Q: What does AM05 give for inverse perovskite Sr3PbO (-2% biaxial strain in the (110) plane)?
A: The energy relative to the unstrained cell is 7.661 meV/atom and the mean in-plane stress, positive in tension is -2.394 GPa.

Q: What does PET-OMat-S+D3(BJ) (machine-learned potential) give for trigonal BaTiNb2O8 [P-3m1, trigonal] (+3% uniaxial strain along [11-20])?
A: The energy relative to the unstrained cell is 3.922 meV/atom and the uniaxial stress, positive in tension is 2.467 GPa.

Q: What does GGA-PBEsol give for orthorhombic Ba2SrO3 [Immm, orthorhombic] (-1.5% uniaxial strain along [010])?
A: The energy relative to the unstrained cell is 1.715 meV/atom and the uniaxial stress, positive in tension is -1.938 GPa.

Q: What does rigid-ion Morse (force field) give for orthorhombic perovskite strontium zirconium trioxide [Pnma, orthorhombic] (-1% biaxial strain in the (001) plane)?
A: The energy relative to the unstrained cell is 2.619 meV/atom and the mean in-plane stress, positive in tension is -3.026 GPa.

Task: estimate the GGA-PBEsol result for tetragonal AgInGeSe4 [I-4, tetragonal] (+1.5% uniaxial strain along [001], other dimensions held).
Answer: energy relative to the unstrained cell 0.839 meV/atom and uniaxial stress, positive in tension 0.698 GPa

Q: What does SevenNet-0 (machine-learned potential) give for FeCo4Mn [P6/mmm] (+1.2% uniaxial strain along [0001])?
A: The energy relative to the unstrained cell is 1.286 meV/atom and the uniaxial stress, positive in tension is 3.132 GPa.

Q: What does GFN1-xTB (tight binding) give for tetragonal Sn2PbSi5 [P-42m, tetragonal] (-1.5% uniaxial strain along [001])?
A: The energy relative to the unstrained cell is 0.915 meV/atom and the uniaxial stress, positive in tension is -0.693 GPa.

Task: estimate the PET-OMat-S (machine-learned potential) result for cubic Ti3Sn [Pm-3m, cubic] (-0.8% biaxial strain in the (001) plane).
Answer: energy relative to the unstrained cell 0.132 meV/atom and mean in-plane stress, positive in tension -0.087 GPa

Q: What does CHGNet 0.3.0 (machine-learned potential) give for anti-ThCr2Si2-type Gd2BiO2 (-1% biaxial strain in the (001) plane)?
A: The energy relative to the unstrained cell is 2.211 meV/atom and the mean in-plane stress, positive in tension is -1.757 GPa.

Q: What does r2SCAN+rVV10 give for orthorhombic ordered In0.8Al0.2P0.8Sb0.2 [Imm2, orthorhombic] (+1.5% uniaxial strain along [010], other dimensions held)?
A: The energy relative to the unstrained cell is 2.170 meV/atom and the uniaxial stress, positive in tension is 1.762 GPa.

Q: What does PET-OMat-S (machine-learned potential) give for rhombohedral lanthanum iron oxide [R-3c, rhombohedral] (-2% uniaxial strain along [0001])?
A: The energy relative to the unstrained cell is 3.324 meV/atom and the uniaxial stress, positive in tension is -4.361 GPa.

Q: What does GGA-PBEsol give for monoclinic Ta3Nb3As3Sb2P [C2, monoclinic] (-0.75% biaxial strain in the (001) plane)?
A: The energy relative to the unstrained cell is 2.533 meV/atom and the mean in-plane stress, positive in tension is -3.050 GPa.

Q: What does HSE03 give for tetragonal Si5CGe4 [I-4m2, tetragonal] (+3.6% shear strain between [110] and [001])?
A: The energy relative to the unstrained cell is 6.267 meV/atom and the shear stress is 2.970 GPa.

Q: What does PET-OMAD-S (machine-learned potential) give for KHS [P21/m] (-1.2% biaxial strain in the (001) plane)?
A: The energy relative to the unstrained cell is 0.824 meV/atom and the mean in-plane stress, positive in tension is -0.509 GPa.

Task: estimate the GFN1-xTB (tight binding) result for orthorhombic ordered Ge0.25Si0.75 [Pmma, orthorhombic] (+1% uniaxial strain along [100]).
Answer: energy relative to the unstrained cell 0.802 meV/atom and uniaxial stress, positive in tension 1.140 GPa

Q: What does MACE-MPA-0 (machine-learned potential) give for hexagonal CaCdAsH [P63mc, hexagonal] (+1.5% uniaxial strain along [11-20])?
A: The energy relative to the unstrained cell is 0.968 meV/atom and the uniaxial stress, positive in tension is 1.008 GPa.